DFT results

r2SCAN meta-GGA gives Pb-doped β-Ga2O3 (C2/m, 4.17% of Ga sites substituted, 1.6×10²¹ cm⁻³) (neutral dopant in a periodic supercell, site coordinated by 6 O, undoped r2SCAN lattice parameters, C_s site symmetry, without SOC) (remark: not checked against measurements; another form is close in energy, and other methods may prefer it; its carriers are neither clearly free nor bound; the conduction band edge is ill-defined) a shift on doping of the lowest level into which the conduction band edge splits (majority spin) of -1.057 eV, a spectral weight of the lowest level into which the conduction band edge splits (majority spin) of 49 %, a shift on doping of the second-lowest level into which the conduction band edge splits (majority spin) of 0.647 eV and a spectral weight of the second-lowest level into which the conduction band edge splits (majority spin) of 49 %.
LAK on r2SCAN geometries predicts that zirconium-doped c-SrTiO3 (Pm-3m) (Zr on 6.25% of Ti sites, 1.0×10²¹ Zr atoms per cm³) (non-SOC calculation, ordered array of neutral impurities, host at its undoped r2SCAN lattice constants) (remark: not checked against measurements; forms that distort the whole host were lower) has a shift on doping of the lowest level into which the conduction band edge splits of 0.040 eV, a spectral weight of the lowest level into which the conduction band edge splits of 87 %, a shift on doping of the second-lowest level into which the conduction band edge splits of 0.264 eV and a spectral weight of the second-lowest level into which the conduction band edge splits of 12 %.
r2SCAN on r2SCAN+rVV10 geometries predicts that 2H-MoSe2 (P63/mmc) with a substitutional I_Se density of 3.2×10²⁰ cm⁻³ (1% of the Se sublattice) (layered bulk crystal, periodic neutral dopants, pristine r2SCAN+rVV10 cell, no SOC) (remark: not checked against measurements) has a shift on doping of the lowest level into which the conduction band edge splits (majority spin) of -0.085 eV, a spectral weight of the lowest level into which the conduction band edge splits (majority spin) of 58 %, a shift on doping of the second-lowest level into which the conduction band edge splits (majority spin) of -0.007 eV, a spectral weight of the second-lowest level into which the conduction band edge splits (majority spin) of 21 %, a shift on doping of the third-lowest level into which the conduction band edge splits (majority spin) of 0.052 eV and a spectral weight of the third-lowest level into which the conduction band edge splits (majority spin) of 15 %.
TASK on r2SCAN geometries predicts that the 4H polytype of SiC (P6₃mc) with sulfur substituted for 6.25% of its silicon atoms (3.0×10²¹ dopants per cm³) (periodic neutral impurity centers of C_1h symmetry, pseudo-cubic site with a first shell of 4 C, pristine r2SCAN lattice vectors, non-SOC calculation) (remark: not checked against measurements) has a shift on doping of the lowest level into which the conduction band edge splits of -0.304 eV, a spectral weight of the lowest level into which the conduction band edge splits of 24 %, a shift on doping of the second-lowest level into which the conduction band edge splits of -0.111 eV, a spectral weight of the second-lowest level into which the conduction band edge splits of 21 %, a shift on doping of the third-lowest level into which the conduction band edge splits of -0.061 eV and a spectral weight of the third-lowest level into which the conduction band edge splits of 25 %.
LAK on r2SCAN geometries gives In2O3 (Ia-3) doped with molybdenum to 4.8×10²⁰ cm⁻³ (1.56% of the indium sites) (r2SCAN cell dimensions of the dopant-free crystal, periodic neutral dopants on 6-coordinate sites with O ligands, local point group -3, spin-orbit effects excluded) (remark: not checked against measurements; another form is close in energy, and other methods may prefer it; dopant states pin the Fermi level, so the carrier count is an estimate) a shift on doping of the lowest level into which the conduction band edge splits (majority spin) of 0.011 eV, a spectral weight of the lowest level into which the conduction band edge splits (majority spin) of 89 %, a shift on doping of the second-lowest level into which the conduction band edge splits (majority spin) of 0.244 eV and a spectral weight of the second-lowest level into which the conduction band edge splits (majority spin) of 10 %.